First-principles data

Within MACE-MPA-0 (machine-learned potential), Pd3CuSn2 (P4/mmm) is found to have a Voigt–Reuss–Hill shear modulus of 22.08 GPa, an E_VRH of 62.06 GPa, an elastic stiffness constant C11 of 129.4 GPa, an elastic stiffness constant C12 of 110.3 GPa, an elastic stiffness constant C13 of 92.03 GPa and an elastic stiffness constant C33 of 136.7 GPa. tetragonal Cs4Sr4P2BiAs (I4mm) was studied in PET-OMat-S (machine-learned potential), where its Voigt–Reuss–Hill shear modulus equals 7.02 GPa, its E_VRH equals 18.33 GPa, its highest Gamma-point phonon wavenumber of the calculated cell equals 184.5 1/cm, its energy of mixing ΔE_mix (reference states: Cs2Sr2PAs and Cs2Sr2PBi, both in space group P4mm) equals 2.187 meV/atom, its ν_VRH equals 0.306 and its aggregate compressional wave velocity VP equals 2.533 km s⁻¹. Within r2SCAN meta-GGA, tetragonal La2EuO4I (P4/mmm) is found to have a Voigt–Reuss–Hill shear modulus of 30.60 GPa, an E_VRH of 78.20 GPa, an elastic stiffness constant C11 of 148.6 GPa, an elastic stiffness constant C12 of 52.99 GPa, an elastic stiffness constant C13 of 25.36 GPa and an elastic stiffness constant C33 of 69.92 GPa. tetragonal Sn8CoMn3 (P422) was studied in MACE-MPA-0 (machine-learned potential), where its Voigt–Reuss–Hill shear modulus equals 37.89 GPa, its E_VRH equals 94.17 GPa, its elastic stiffness constant C11 equals 117.0 GPa, its elastic stiffness constant C12 equals 29.51 GPa, its elastic stiffness constant C13 equals 36.68 GPa and its elastic stiffness constant C33 equals 108.8 GPa. Pt4AgTi4Cu (Pmm2) was studied in EAM (force field), where its Voigt–Reuss–Hill shear modulus equals 38.75 GPa, its E_VRH equals 106.9 GPa, its highest Gamma-point phonon wavenumber of the calculated cell equals 264.1 1/cm, its ν_VRH equals 0.380, its aggregate compressional wave velocity VP equals 4.076 km s⁻¹ and its polycrystalline shear wave velocity equals 1.795 km s⁻¹. Within PET-MAD-S 1.6 (machine-learned potential), monoclinic AlIn3As3Sb (Pm) is found to have a Voigt–Reuss–Hill shear modulus of 25.25 GPa, an E_VRH of 65.52 GPa, a ν_VRH of 0.298, a Vickers hardness (empirical model) of 3.812 GPa, an aggregate compressional wave velocity VP of 4.095 km s⁻¹ and a polycrystalline shear wave velocity of 2.197 km s⁻¹. tetragonal PtCuCa2N (P4/mmm) was studied in PET-OMat-S (machine-learned potential), where its Voigt–Reuss–Hill shear modulus equals 44.65 GPa, its E_VRH equals 113.1 GPa, its elastic stiffness constant C11 equals 137.7 GPa, its elastic stiffness constant C12 equals 36.64 GPa, its elastic stiffness constant C13 equals 42.53 GPa and its elastic stiffness constant C33 equals 225.5 GPa. Within PET-OMat-S (machine-learned potential), tetragonal CoAg3 (I4/mmm) (remark: not the ground state) is found to have a Voigt–Reuss–Hill shear modulus of 26.01 GPa, an E_VRH of 71.55 GPa, an elastic stiffness constant C11 of 115.0 GPa, an elastic stiffness constant C12 of 85.46 GPa, an elastic stiffness constant C13 of 86.75 GPa and an elastic stiffness constant C33 of 113.5 GPa. rhombohedral AuScTe2 (R-3m) was studied in DFT (PBEsol), where its Voigt–Reuss–Hill shear modulus equals 9.29 GPa, its E_VRH equals 25.93 GPa, its elastic stiffness constant C11 equals 41.20 GPa, its elastic stiffness constant C12 equals 21.49 GPa, its elastic stiffness constant C13 equals 43.09 GPa and its elastic stiffness constant C33 equals 181.3 GPa. Within PET-OMat-S (machine-learned potential), IrBiP (P21/c) is found to have a Voigt–Reuss–Hill shear modulus of 70.12 GPa, an E_VRH of 177.9 GPa, a highest Gamma-point phonon wavenumber of the calculated cell of 452.0 1/cm, a ν_VRH of 0.269, an aggregate compressional wave velocity VP of 4.337 km s⁻¹ and a polycrystalline shear wave velocity of 2.439 km s⁻¹. orthorhombic AgAsS (Pnma) was studied in DFT (PBEsol), where its Voigt–Reuss–Hill shear modulus equals 13.65 GPa, its E_VRH equals 37.96 GPa, its ν_VRH equals 0.391, its aggregate compressional wave velocity VP equals 3.812 km s⁻¹, its polycrystalline shear wave velocity equals 1.614 km s⁻¹ and its θD from elastic constants equals 191.9 K. NiPtBi2 (P-3m1) was studied in SevenNet-0 (machine-learned potential), where its Voigt–Reuss–Hill shear modulus equals 22.70 GPa, its E_VRH equals 63.60 GPa, its elastic stiffness constant C11 equals 136.1 GPa, its elastic stiffness constant C12 equals 98.58 GPa, its elastic stiffness constant C13 equals 85.85 GPa and its elastic stiffness constant C33 equals 148.8 GPa. orthorhombic GaV5 (Cmmm) was studied in PET-MAD-S 1.6 (machine-learned potential), where its Voigt–Reuss–Hill shear modulus equals 54.64 GPa, its E_VRH equals 147.3 GPa, its ν_VRH equals 0.348, its aggregate compressional wave velocity VP equals 5.928 km s⁻¹, its polycrystalline shear wave velocity equals 2.865 km s⁻¹ and its θD from elastic constants equals 402.7 K. triclinic NbZnLaCaO6 (P1) was studied in SevenNet-0 (machine-learned potential), where its Voigt–Reuss–Hill shear modulus equals 43.43 GPa, its E_VRH equals 117.4 GPa, its ν_VRH equals 0.351, its aggregate compressional wave velocity VP equals 5.830 km s⁻¹, its polycrystalline shear wave velocity equals 2.791 km s⁻¹ and its θD from elastic constants equals 398.4 K. orthorhombic CdHf2N (Cmcm) was studied in PET-OMat-S (machine-learned potential), where its Voigt–Reuss–Hill shear modulus equals 78.21 GPa, its E_VRH equals 194.9 GPa, its ν_VRH equals 0.246, its aggregate compressional wave velocity VP equals 4.371 km s⁻¹, its polycrystalline shear wave velocity equals 2.537 km s⁻¹ and its θD from elastic constants equals 329.1 K. Within PET-OMat-S (machine-learned potential), tetragonal ThHfCl8 (I-4m2) is found to have a Voigt–Reuss–Hill shear modulus of 17.14 GPa, an E_VRH of 44.11 GPa, a highest Gamma-point phonon wavenumber of the calculated cell of 333.0 1/cm, a ν_VRH of 0.287, an aggregate compressional wave velocity VP of 3.590 km s⁻¹ and a polycrystalline shear wave velocity of 1.962 km s⁻¹.